Simulation summary

CaNb2S6 (C2/m, monoclinic) was studied in MS-B86bl, where its hole effective mass (harmonic mean over directions) equals 0.812 m0. BaAsTe2F (C2/m) was studied in HSE06+D3(BJ), where its electron band mass equals 0.06 m0. Sn3Cd3SSe5 (P3m1, trigonal) (constrained to the Pb3Cd3SSe5 lattice) was studied in HSE12s, where its calculated energy gap equals 1.04 eV. CaTiGe2O7 (C2) (-0.5% biaxial strain in the (001) plane) was studied in HSE06+BSE, where its E_b (lowest direct exciton) equals 1.181 eV, its first bright exciton energy E_X equals 3.977 eV and its BSE refractive index at 589 nm equals 2.099.